Formula; Space group; Case; Theory; Remark; Result
Cs2Te3; No. 36; +1% [100] uniaxial strain; HSE06@PBE; -; calculated energy gap 1.08 eV
InAl2N2As; P3m1; -; r²SCAN; -; ΔE_f -0.87 eV atom⁻¹
Hg2GeSiAs4; P1; -; HLE17; -; density of states within about 0.4 eV of the Fermi energy 0.224 states/eV per atom
Lu2Pt5Si2; No. 123; -; r²SCAN; -; ΔE_f -1.16 eV atom⁻¹
LaGdH2I4; No. 12; -; rVV10; -; ΔE_f -1.54 eV atom⁻¹
Bi2YInO6; Pc; +2.4% biaxial strain in the (001) plane; PET-OMat-S (machine-learned potential); -; atomic volume 15.5 Å³/atom
Mg5PrY2; No. 139; -; GGA-PBEsol; doubtful; total magnetic moment per atom 0.30 μB/atom
In3Sn; No. 194; -; SCAN+rVV10; doubtful; density of states within about 0.2 eV of the Fermi energy 0.448 states/eV per atom
SrBi2SnO6; R3; -2.4% biaxial strain in the (10-10) plane; EV93; -; average electron effective mass 0.73 m₀
ordered Cd0.375Zn0.625Te; No. 160; -; bond-order (force field); -; atomic volume 29.7 Å³/atom
MnFePtNi5; No. 38; -; BLYP; -; total magnetic moment per atom 1.18 μB/atom
Cd4BeSTe4; No. 160; -; GGA-PBEsol; -; calculated energy gap 0.45 eV